With r2SCAN on HSE06 geometries, we obtain for the Li_Ga-Ti_Ga associate in beta-gallium(III) oxide (space group #12) (charge +2, spin 3/2, on the Ga site with 4 O at a mean 1.84 Å and the Ga site with 6 O at a mean 2.00 Å, about Cs symmetry, nucleus: Ga with 6 O at 1.93 to 2.05 Å, 2.03 Å from the atom with the most spin, mean of 2 alike) (remark: the ground state is unsure) a quadrupole coupling eQVzz/h of ⁶⁹Ga of 11.9 MHz and a net spin on the atom (in its Voronoi cell) of -0.008 electrons.

With HISS, we obtain for As_O in bixbyite indium(III) oxide (space group #206) (spin-polarized, total moment 1 μB at charge state +4 and 0 μB at charge state +3) (remark: it has rearranged away from the named sites; one charge is never the lowest (negative U); such values missed their lab check) a vertical emission energy if radiative (electron capture at charge +4) of 0.52 eV and a vertical photoionization energy (electron release from charge +3) of 2.69 eV.

Calculations on the reaction TaCl5* → TaCl4* + Cl* on Si-terminated TaSi2(10-12) precovered with 13.8 H per nm² (1.53 nm² cell) with r2SCAN+rVV10//rev-vdW-DF2 (remark: the same calculation in rev-vdW-DF2 missed its lab check on clean surfaces' barriers; the surface itself rearranges; it binds differently on the clean surface) yield an energy of the transition state less that on the clean surface, both relative to the gas of 1.59 eV.

With DFT-PBEsol, we obtain for the band of the antisymmetric C-H stretch of CH3 bonded to Si (4 modes per cell) at the reacting site after the step SiMe3Cl → SiMe3* + Cl* on bare TiN(100) surface (computational cell 1.2 nm² in area) (remark: not checked against measurements; the product may have lower forms) an infrared intensity (per cell, field normal to the surface) of 3.1 km/mol.

Calculations on polar orthorhombic (Pca21) Hf0.25Zr0.75O2 with Sr on 6.25% of the cation sites and compensating vacancies on 3.12% of the O sites (stress-free, one quasi-random Zr23Hf7Sr2O62 cell) with r2SCAN+rVV10 (remark: not checked against measurements) yield a lattice constant a of 5.285 Å, a lattice constant b of 5.055 Å and a lattice constant c of 5.124 Å.

Calculations on Oᵢ in luzonite-type Ga₀.₇₅Al₀.₂₅As (alloy with an ordered atomic arrangement) with DD-RSH-CAM yield a distance from the O atom to its nearest neighbour, Al (charge 0) of 1.68 Å and a distance from the O atom to its nearest neighbour, Al (charge -2) of 1.83 Å.

Calculations on a shorted capacitor of polar (Pca21) ZrO2 (001) between Ti-ended TiN(111) electrodes (8 cation planes thick, rock-salt TiN strained to fit the film, abrupt single-domain model, polarization counted from cubic fluorite, with 1 O removed for each outermost cation at its top interface, at the top electrode) with PBEsol with a finer k-mesh on r2SCAN+rVV10 geometries (remark: the same calculation in r2SCAN+rVV10 missed its lab check; a band edge is near the Fermi level in r2SCAN+rVV10, so carriers may spill into the film; electrons in the film probably pin an interface's barrier; includes any change in the interface's bonding) yield a change in the electron barrier on polarization switching (pointing away from the electrode minus toward it) of 0.78 eV.

With DFT-r2SCAN, we obtain for the Si_Al-Y_Al associate in wurtzite aluminum nitride (space group #186) (defect charge of +1) (remark: such values missed their lab check) an initial-state N 1s binding-energy shift from the perfect crystal (one atom 1.2 Å from the defect's centre) of 0.68 eV, an initial-state N 1s binding-energy shift from the perfect crystal (one atom 2.3 Å from the defect's centre) of 1.34 eV, an initial-state N 1s binding-energy shift from the perfect crystal (one atom 2.4 Å from the defect's centre) of 1.25 eV, an initial-state N 1s binding-energy shift from the perfect crystal (one atom 2.7 Å from the defect's centre, the lower in value of 2 sorts there) of -0.04 eV, an initial-state N 1s binding-energy shift from the perfect crystal (one atom 2.7 Å from the defect's centre, the higher in value of 2 sorts there) of 0.16 eV and an initial-state N 1s binding-energy shift from the perfect crystal (one atom 3.2 Å from the defect's centre) of 1.11 eV.

Calculations on a 4-atom Mg cluster on Ag(111) (unreacted with the surface) with DFT-PBEsol (remark: the same calculation in r2SCAN+rVV10 missed its lab check) yield an energy of the heaped or upright form less the flat-lying form of 0.79 eV.

With ωB97X-D3(BJ), we obtain for the pre-reaction complex of the gas-phase ligand exchange VCl₄ + SiH₃N(CH₃)₂ → V(N(CH₃)₂)Cl₃ + SiH₃Cl (multiplicity = 2) a Si-Cl distance (bond that the reaction forms) of 3.12 Å and a Si-Cl Mayer bond order (bond that the reaction forms) of 0.07.

With PBEsol ΔSCF on r2SCAN+rVV10 geometries, we obtain for a surface O atom (bonded to Ge, and to Si of the adsorbate; 0.1 Å above the adsorbate-free surface's top heavy atom) beside the adsorbed product of the step O-H* + SiH(NMe2)3 → O-SiH(NMe2)2* + HNMe2 on Ge(100)-(2×1), with one OH and one H on each dimer, and every OH on the same side of the row (coverage 0.78 per nm²) (remark: its lab check passed, but had no case like this; the product may have lower forms) a core-level O 1s binding energy (from the vacuum level of the adsorbate-free surface, calibrated to one measured line) of 535.50 eV.

With rev-vdW-DF2, we obtain for the reaction Ir(cod)(Cp)* → Ir(cod)* + (Cp)* on Ir(211) precovered with 7.7 O per nm² (1.82 nm² cell, cod: 1,5-cyclooctadiene) (remark: this method missed its lab check on clean surfaces' barriers; DFT didn't follow the whole path) an activation barrier from the adsorbed reactant of 0.96 eV.